K2SrHgF6 (space group P21/c, no. 14) | r2SCAN | calculated E_gap: 2.6 eV
400 °C-annealed ZnTe with a CdTe content of 10% and phosphorus doping of 10^17.05 cm⁻³ (growth conditions: 750 °C, anion share 0, 10^0 bar hydrogen) | Our DFT code (r2SCAN) (remark: in holes, at the solubility limit) | log10 doping limit (cm⁻³): 19.99
20 nm Si layer doped with 1×10²¹ cm⁻³ P on a substrate doped with 1×10¹⁷ cm⁻³ B after annealing at 1250 °C for 0.0036 s | VASP (r2SCAN) with the Fermi model | amount of drive-in: 17.3 nm | sheet resistance Rsq: 177 Ω/sq | profile abruptness at Xj: 1.13 nm/decade | active dopant concentration at the surface: 33.8 10¹⁹ cm⁻³
LiSi11BO24 (space group P1, no. 1) | r2SCAN | calculated E_gap: 5.9 eV
Y2PtGa (space group Amm2, no. 38) | r2SCAN | density ρ: 8.05 g/cc | ΔE vs. competing phases: 38 meV/atom | E_coh per atom: 5.21 eV/atom | electronic density of states at the Fermi level N(EF): 0.79 per eV per atom
Mg2ZnCl6 (space group P-31m, no. 162) | r2SCAN | average volume per atom: 23 Å³ per atom
ScTe (scandium monotelluride) (space group Fm-3m, no. 225) | r2SCAN+rVV10 | heat of formation: -1.3 eV/atom
delafossite AgLuO2 | r2SCAN | heat of formation: -2.5 eV/atom
LaNi3CuZn (space group P2/m, no. 10), (001) surface | r2SCAN | dissociation barrier of adsorbed NH3 (r2SCAN): 0.72 eV | r2SCAN activation energy for NH3 dissociation from the gas phase: 0.02 eV | DFT-r2SCAN energy of side-by-side NH3 dissociation products: -1.88 eV | r2SCAN saddle-point energy for NH3 dissociation: 0.02 eV | ΔE_ads of undissociated NH3 at the r²SCAN level: -0.70 eV
TiN gate on 1.2 nm HfO2 with a 0.5 nm SiO2 interfacial layer and 3 C in the oxygen plane | PBEsol | work of separation W_sep: 8.79 J/m²
ZnTe with 25% CdTe, doped with 10^17.5 cm⁻³ Cu and 10^16.3 cm⁻³ In, grown at 900 °C with anion share 0.3 | VASP (PBEsol) (remark: in holes, at the solubility limit) | log10 doping limit (cm⁻³): 19.58
Br|Ge1Si1|Br at +2% strain with 25×10¹² electrons per cm² | Our DFT code (LDA, charged gate) | electric-field-induced band gap shift: 19 meV | capacitance equivalent thickness: 1.51 nm
Cd-doped GaSe (10^18 cm⁻³) grown at 900 °C with an anion share of 0.75 | VASP (PBEsol with hybrid band edges) | log10 of the free hole concentration p in cm⁻³: 16.09 | EA − EV: 0.177 eV | log10 dopant solubility [cm^-3]: 18.36 | dopant chemical potential relative to saturation: -0.154 eV
CdAl2Se4 (cadmium aluminum selenide) (space group I-42m, no. 121) | r2SCAN+rVV10 | density ρ: 4.53 g/cc | E_coh per atom: 3.74 eV/atom [measured: CdAl2Se4 (tetragonal, chalcopyrite type, I-4): density = 4.54 g/cm³ (calculated from X-ray cell)]
Li3Mg2SbTe2 (space group P3m1, no. 156) | HSE06 | calculated E_gap: 2.3 eV
Li2BaO2 (space group Pnma, no. 62) | r2SCAN | heat of formation: -2.2 eV/atom
Ni2RuCu2Ga5 (space group R-3m, no. 166) | a learned potential, on a structure that the potential relaxed and DFT didn't | MLIP-relaxed volume (no DFT relaxation): 12.83 Å³ per atom | MLIP formation energy (MLIP-relaxed structure, no DFT relaxation): -0.266 eV/atom | machine-learned force field energy above the hull of competing phases (MLFF-optimised geometry, not optimised by DFT): 119 meV/atom
PbLu2Se4 (space group Pnma) | r2SCAN+rVV10 | density ρ: 7.88 g/cc | ΔE vs. competing phases: 4 meV/atom | E_coh per atom: 4.98 eV/atom [measured: density = 7.8206 g/cm³ (orthorhombic, calculated from X-ray cell)]
vacancy-ordered double perovskite rubidium hexabromostannate(IV) (space group Fm-3m, no. 225), neutral missing Br atom, at the Br-rich extreme | r2SCAN+rVV10 | formation enthalpy: 1.7 eV
MgRh6Ge4 (space group P-6m2, no. 187), (20-21) surface | learned potential, on a structure that it relaxed and DFT didn't | ΔE_ads of N* (MLFF energy, MLFF-optimised geometry): -0.26 eV | ΔE_ads of O* (MLFF energy, MLFF-optimised geometry): 0.07 eV | ΔE_ads(N*) − ΔE_ads(O*) (MLFF energies, MLFF-optimised structures): -0.33 eV
PaSiTe (space group Pmma, no. 51) | r2SCAN | average volume per atom: 25 Å³ per atom
Th3CO3Se (space group R3m, no. 160) | HSE06 | calculated E_gap: 1.5 eV
H2N–Si–NH–Si(O)–H surface dimer | PBE | combined strain and steric hindrance energy: 0.70 eV per dimer
Mg ZIF with F at position 2 and F at 4 and 5 | Our DFT code (PBE-D3) | optical index n: 1.257 | low-frequency dielectric constant: 1.87 | density ρ: 1.03 g/cc
Mg2GaSbO6 (space group R3, no. 146), (11-20) surface, against: GaAs | band alignment (HSE06, as a correction to r2SCAN+rVV10) | barrier height for electron injection from GaAs (HSE06): -0.71 eV | HSE06 valence band offset (hole barrier) from GaAs: 3.79 eV | lowest carrier injection barrier from GaAs calculated with the HSE06 hybrid functional: -0.71 eV
LiGaSi2N4 (space group Pm) | r2SCAN | density ρ: 3.96 g/cc | ΔE vs. competing phases: 116 meV/atom | E_coh per atom: 5.15 eV/atom
Pb3TiO6 (space group I4mm, no. 107) | rev-vdW-DF2 | average volume per atom: 15 Å³ per atom
ThVN3 (space group R3c, no. 161) | r2SCAN | density ρ: 9.07 g/cc | ΔE vs. competing phases: 5 meV/atom | E_coh per atom: 6.48 eV/atom
Si: silicon with 1 Au, 2 C and 2 H added, and 2 Si removed, structure b269de | Our DFT code (PBEsol) | E − E_start: -0.39 eV
ZnAl2Rh2O7 (space group P63mc), (0001) surface | r2SCAN (remark: may be polar) | surface energy per unit area: 1.9 J/m²
ErNi2B2 (space group C2/c, no. 15) | r2SCAN | average volume per atom: 12 Å³ per atom
Te2I (ditellurium iodide) (space group P4/nmm, no. 129), compare: structure | PBEsol against the same structure | PBEsol energy relative to the lower-energy structure in its trial report: 46 meV/atom